Simulation summary

When a surface Hf atom (bonded to 5 O, and to O of the adsorbate; 1.7 Å below the adsorbate-free surface's top heavy atom) beside intact adsorbed MeOH on clean surface of HfO2 in the amorphous phase (coverage 0.84 per nm²) is calculated with PBEsol ΔSCF on r²SCAN+rVV10 geometries (remark: its lab check passed, but had no case like this; one small patch, and a learned potential made the glass; at best metastable, as a reacted form is lower; less sure for a transition metal in a compound), the Hf 4f7/2 chemical shift referenced to the substrate's own Hf 4f7/2 line is 0.51 eV.